Computed values

formula, symmetry, case, method, remark, result
RuAl, Pm-3m, "vacancy-mediated migration of Si, on Al's site, paired with a vacancy of Al", optB86b-vdW on r²SCAN geometries, not checked against measurements; a structure wasn't relaxed in its final electronic state; the vacancy wasn't relaxed in its final electronic state, "vacancy–solute binding energy, positive for attraction 0.01 eV"
"In-Ga-Zn oxide (amorphous, 1:1:2 metal atomic ratio)", -, "O atom (bonded to 1 In and 3 Zn; 3.22 Å from the defect) at an O vacancy holding one H (charge +1; as H on metal; the missing O was bonded to 1 Ga and 2 Zn; nearest metals Zn at 1.7 Å, Zn at 1.8 Å, Ga at 2.6 Å, Zn at 3.1 Å and Ga at 3.2 Å)", r2SCAN, such values missed their lab check; a learned potential made the glass, ¹⁷O NMR quadrupolar coupling parameter C_Q -3.08 MHz; η_Q 0.61
(0001) facet of LaF3, -, "ligand transfer F* + SiCl(CH3)3 → Cl* + SiF(CH3)3, which hands Cl to a top La atom (originally bonded to 9 F), 1.33 nm² cell", RPBE//r²SCAN+rVV10, not checked against measurements, "binding energy of the reactant on the surface before reaction (negative if bound) 0.33 eV; overall reaction energy, separated reactants to separated products -0.29 eV; energy change from the separated reactants to the products as adsorbed, desorption not included 1.02 eV"
"HfO2, tetragonal, S.G. P42/nmc", -, "clamped to the polar phase's (001) plane at 0% biaxial strain, in its own lowest orientation", r²SCAN+rVV10, -, density 10.553 g/cc; effective polar phonon frequency 138 cm^-1